At the LC-ωPBE-D3(BJ)/SMD//B3LYP-D4 level, HF2⁻-induced Si–O scission of Si(NH2)2(OH)-OSiH3 (SiON cluster model) in water (microsolvated by 3 extra waters, 1 mol/L etchant, associative route) (remark: this method missed its lab check; probably overstates the barrier, as another protonated group would leave first) shows an overall free-energy barrier ΔG‡ (25 °C, largest climb from the reactants or any earlier minimum) of 74.9 kJ mol⁻¹ and a log10 of the per-bond transition state theory rate in s⁻¹ at 25 °C in 1 M etchant of -0.3. According to LC-ωPBE-D3(BJ)/SMD//B3LYP-D4, the aqueous cleavage of the B-O bond of B(OH)2-OSi(OH)3 (a cluster model of borosilicate glass) by HF2⁻ with NH4⁺ (3 further explicit waters, etchant at 1 mol/L, its parts already together, associative path) (remark: this method missed its lab check) has an overall free-energy barrier ΔG‡ (25 °C, largest climb from the reactants or any earlier minimum) of 45.4 kJ mol⁻¹ and a log10 of the pseudo-first-order Eyring rate constant per bond in s⁻¹ at 25 °C and 1 mol/L preassociated etchant of 4.8. At the ωB97M-V/SMD//B3LYP-D4 level, hydrolysis of the Ge–Ge bond in the SiGe cluster model Ge(GeH3)(SiH3)(OH)-GeH3 in aqueous solution (3 additional explicit water molecules, pure water, direct pathway without an adduct) (remark: this method missed its lab check; ωB97M-V's barriers for Ge and SiGe are far above those from measured etch rates) shows an overall free-energy barrier ΔG‡ (25 °C, largest climb from the reactants or any earlier minimum) of 144.9 kJ mol⁻¹ and a log10(k_Eyring/s⁻¹) per bond at 25 °C in pure water of -12.6. At the LC-ωPBE-D3(BJ)/SMD//B3LYP-D4 level, the aqueous reaction of the OH⁻ anion with Zn(OH)(H2O)2-OGa(OH)2(H2O) (a model cluster for oxides of In, Ga, Zn or Sn, including IGZO and ITO) that breaks the Zn-O bond (3 more waters included explicitly, 1 mol dm⁻³ etchant, proceeds by hydrolysis) (remark: this method missed its lab check; the metal has fewer neighbors than in many solids, so may react far more easily than its film; the metal may hold too few waters; ωB97M-V's barriers on metals are below measured ones; forms with a further bridge, which can be much lower, were left out) shows an overall free-energy barrier ΔG‡ (25 °C, largest climb from the reactants or any earlier minimum) of 28.4 kJ mol⁻¹ and a log10 of the per-bond transition state theory rate in s⁻¹ at 25 °C in 1 M etchant of 7.8. At the LC-ωPBE-D3(BJ)/SMD//B3LYP-D4 level, the aqueous cleavage of the Si-O bond of Si(OH)3-OZr(OH)3 (a cluster model of a silicate of Zr) by HF2⁻ (3 further explicit waters, etchant at 1 mol/L, associative path) (remark: this method missed its lab check; the metal has fewer neighbors than in many solids, so may react far more easily than its film; the metal may hold too few waters; forms with a further bridge, which can be much lower, were left out) shows an overall free-energy barrier ΔG‡ (25 °C, largest climb from the reactants or any earlier minimum) of 50.6 kJ mol⁻¹ and a log10 of the per-bond transition state theory rate in s⁻¹ at 25 °C in 1 M etchant of 3.9. At the ωB97M-V/SMD//B3LYP-D4 level, Si-N bond breaking in silicon nitride (modeled by the cluster Si(NH2)2F-NHSiH3) by H2O with assistance from F⁻ in aqueous solution (etchant conc. 1 M, 3 added explicit waters, 2nd alternate to the lowest path located, associative type) (remark: this method missed its lab check; ωB97M-V's Si-N barriers are far below those from measured etch rates) shows an overall free-energy barrier ΔG‡ (25 °C, largest climb from the reactants or any earlier minimum) of 75.9 kJ mol⁻¹. According to ωB97M-V/C-PCM//B3LYP-D4, the aqueous cleavage of the B-O bond of B(OH)2-OSi(OH)3 (a cluster model of borosilicate glass) by NH3 (3 further explicit waters, etchant at 1 mol/L, associative path) (remark: this method missed its lab check) has an overall free-energy barrier ΔG‡ (25 °C, largest climb from the reactants or any earlier minimum) of 102.0 kJ mol⁻¹ and a log10 of the per-bond transition state theory rate in s⁻¹ at 25 °C in 1 M etchant of -5.1. According to ωB97M-V/C-PCM//B3LYP-D4, hydrolysis of the Si–Si bond in the SiGe cluster model SiH2(OH)-Si(SiH3)2GeH3 in aqueous solution (3 additional explicit water molecules, pure water, direct pathway without an adduct) (remark: this method missed its lab check) has an overall free-energy barrier ΔG‡ (25 °C, largest climb from the reactants or any earlier minimum) of 83.0 kJ mol⁻¹ and a log10(k_Eyring/s⁻¹) per bond at 25 °C in pure water of -1.7. At the LC-ωPBE-D3(BJ)/SMD//B3LYP-D4 level, HBr-mediated In–As bond scission in the InAs model cluster InCl2(H2O)-AsH2 in water (microsolvated by 3 additional H2O, c(preassociated etchant) = 1 mol/L, entering ligand first adds to the metal center) (remark: this method missed its lab check; the metal has fewer neighbors than in many solids, so may react far more easily than its film; the metal may hold too few waters; ωB97M-V's barriers on metals are below measured ones) shows an overall free-energy barrier ΔG‡ (25 °C, largest climb from the reactants or any earlier minimum) of 36.8 kJ mol⁻¹ and a log10 of the pseudo-first-order Eyring rate constant per bond in s⁻¹ at 25 °C and 1 mol/L preassociated etchant of 6.3. According to ωB97M-V/SMD//B3LYP-D4, F⁻ attack on the germanium model cluster GeH2(OH)-GeH3 with Ge–Ge bond rupture in aqueous solution (microsolvated by 3 extra waters, 1 mol/L etchant, associative route) (remark: this method missed its lab check; ωB97M-V's barriers for Ge and SiGe are far above those from measured etch rates) has an overall free-energy barrier ΔG‡ (25 °C, largest climb from the reactants or any earlier minimum) of 126.7 kJ mol⁻¹, a log10 of the per-bond transition state theory rate in s⁻¹ at 25 °C in 1 M etchant of -9.4 and a log k_2 (Eyring, per bond, k_2 in M⁻¹ s⁻¹, 25 °C, infinite dilution) of -9.4. According to ωB97M-V/C-PCM//B3LYP-D4, the aqueous cleavage of the Si-H bond of Si(SiH3)(NH2)(OH)-H (a cluster model of silicon with nitrogen) by HF2⁻ (3 further explicit waters, etchant at 1 mol/L, an alternative to the lowest path found, associative path) (remark: this method missed its lab check) has an overall free-energy barrier ΔG‡ (25 °C, largest climb from the reactants or any earlier minimum) of 70.5 kJ mol⁻¹. According to r2SCAN-D4/SMD//B3LYP-D4, the aqueous cleavage of the Ge-Si bond of Ge(OSiH3)2(SiH3)-SiH3 (a cluster model of SiGe under its native oxide) by HF (3 further explicit waters, etchant at 1 mol/L, associative path) (remark: this method missed its lab check; ωB97M-V's barriers for Ge and SiGe are far above those from measured etch rates) has an overall free-energy barrier ΔG‡ (25 °C, largest climb from the reactants or any earlier minimum) of 150.3 kJ mol⁻¹ and a log10 of the per-bond transition state theory rate in s⁻¹ at 25 °C in 1 M etchant of -13.5. According to LC-ωPBE-D3(BJ)/SMD//B3LYP-D4, acid attack by aqueous H3O⁺ on the silicon nitride model cluster Si(NHSiH3)2F-NHSiH3 with hydrolysis of its Si–N bond (1 M etchant, 3 more waters treated explicitly, associative channel, distinct from the lowest-lying path found) (remark: this method missed its lab check; ωB97M-V's Si-N barriers are far below those from measured etch rates) has an overall free-energy barrier ΔG‡ (25 °C, largest climb from the reactants or any earlier minimum) of 53.8 kJ mol⁻¹. According to PBE0-D3(BJ)/SMD//B3LYP-D4, the aqueous HF/acetic acid etch step that breaks the Si-O bond of the SiO2 model cluster Si(OH)3-OSiH3 (3 extra explicit H2O, [preassociated etchant] = 1 M, associative alternative to the lowest-energy path found) (remark: this method missed its lab check) has an overall free-energy barrier ΔG‡ (25 °C, largest climb from the reactants or any earlier minimum) of 47.1 kJ mol⁻¹. At the LC-ωPBE-D3(BJ)/SMD//B3LYP-D4 level, the aqueous cleavage of the Si-O bond of Si(NH2)(OH)2-OSiH3 (a cluster model of silicon oxynitride) by HF2⁻ (3 further explicit waters, etchant at 1 mol/L, an alternative to the lowest path found, associative path) (remark: this method missed its lab check) shows an overall free-energy barrier ΔG‡ (25 °C, largest climb from the reactants or any earlier minimum) of 75.8 kJ mol⁻¹. According to PBE0-D3(BJ)/SMD//B3LYP-D4, the aqueous cleavage of the Si-H bond of Si(OSiH3)(SiH3)2-H (a cluster model of silicon's native oxide) by F⁻ (microsolvated by 3 extra waters, 1 mol/L etchant, associative route) (remark: this method missed its lab check) has an overall free-energy barrier ΔG‡ (25 °C, largest climb from the reactants or any earlier minimum) of 81.6 kJ mol⁻¹ and a log10 of the per-bond transition state theory rate in s⁻¹ at 25 °C in 1 M etchant of -1.5.